{"compound": "Ca2Sc8Pt9", "space_group": "R-3m", "method": "r²SCAN", "bulk modulus [GPa]": 98}
{"compound": "Nb4Al4Si7C14", "space_group": "P3m1", "method": "r²SCAN", "bulk modulus [GPa]": 228}
{"compound": "PtTe3", "space_group": "P-3m1", "method": "r2SCAN+rVV10", "bulk modulus [GPa]": 52}
{"compound": "Si3N4 (silicon nitride)", "space_group": "C2/m", "method": "r²SCAN", "bulk modulus [GPa]": 104, "measured": "Si3N4 (β, P63/m): bulk modulus = 225 GPa (ceramic, sintered with 2 wt% Al2O3 and 6 wt% Y2O3, over 99.5% dense)"}
{"compound": "LiMg2InTe4", "space_group": "I-42m", "method": "r2SCAN+rVV10", "bulk modulus [GPa]": 33}
{"compound": "ScMo(PO4)3", "space_group": "R-3", "method": "r²SCAN", "bulk modulus [GPa]": 54}
{"compound": "Ba10Sr6La4Cu5O10N10", "space_group": "Immm", "method": "PBEsol", "bulk modulus [GPa]": 75}
{"compound": "NbAsO4", "space_group": "Pnma", "method": "r2SCAN+D4", "bulk modulus [GPa]": 61}
{"compound": "LiAu14Zn10In3", "space_group": "P1", "method": "r²SCAN", "bulk modulus [GPa]": 113}
{"compound": "Ta3Co2Ir9Zn4", "space_group": "Cmmm", "method": "r²SCAN", "bulk modulus [GPa]": 226}
{"compound": "Ca2PtSi", "space_group": "Cmcm", "method": "r²SCAN", "bulk modulus [GPa]": 69}
{"compound": "Sr2CdF6", "space_group": "I4/mmm", "method": "r2SCAN+rVV10", "bulk modulus [GPa]": 89}
{"compound": "SrY11Zn2S10", "space_group": "C2/m", "method": "r²SCAN", "bulk modulus [GPa]": 82}
{"compound": "PbSbF7", "space_group": "P21/c", "method": "r²SCAN", "bulk modulus [GPa]": 22}
{"compound": "ZrGe2 (zirconium digermanide)", "space_group": "Fddd", "method": "r²SCAN", "bulk modulus [GPa]": 119}
{"compound": "Cr4C3N", "space_group": "R3m", "method": "r²SCAN", "bulk modulus [GPa]": 324}